amorphous C61H26Si13 at 2.072 g/cm³ | r²SCAN+rVV10 (remark: a learned potential made the glass) | harmonic vibrational heat capacity per unit mass at 500 K: 1.33 J/g·K | harmonic vibrational heat capacity per unit mass at 600 K: 1.49 J/g·K